First-principles data

r²SCAN run on tungsten diffusion along the (11-23)[1-100] symmetric tilt grain boundary in hexagonal close-packed ruthenium (remark: this method missed its lab check) finished: migration barrier of the pair of substitutional W and a vacancy on Ru sites (along [1-100]) = 1.35 eV, migration barrier of the pair of substitutional W and a vacancy on Ru sites (along [11-2-2]) = 1.35 eV, migration barrier of the W interstitial or interstitialcy (along [1-100]) = 1.01 eV